Computed values

r²SCAN run on YRuIrGa2 [I-4m2] (remark: metallic, and in good metals electrons carry most of the heat) finished: electronic thermal conductivity from the Wiedemann–Franz law at room temperature = 14 W/m·K, ratio of bulk modulus to shear modulus = 3.56, v_l = 4.40 km s⁻¹, shear-wave speed c_s = 1.99 km s⁻¹, Debye sound velocity v_D = 2.24 km s⁻¹, characteristic Debye temperature Θ = 256 K, minimal lattice thermal conductivity (k_min) = 0.68 W/m·K
r²SCAN run on Ca4SnP [P4/mmm] (remark: metallic, and in good metals electrons carry most of the heat) finished: electronic thermal conductivity from the Wiedemann–Franz law at room temperature = 17 W/m·K, ratio of bulk modulus to shear modulus = 1.65, v_l = 5.07 km s⁻¹, shear-wave speed c_s = 2.94 km s⁻¹, Debye sound velocity v_D = 3.26 km s⁻¹, characteristic Debye temperature Θ = 310 K, minimal lattice thermal conductivity (k_min) = 0.62 W/m·K